First-principles data

When tetragonal Sm2Re3Si5 [P4/mnc, tetragonal] is calculated with r2SCAN meta-GGA, the bulk resistivity times mean free path along the axis where the product is largest is 89.3 ×10⁻¹⁶ Ω m².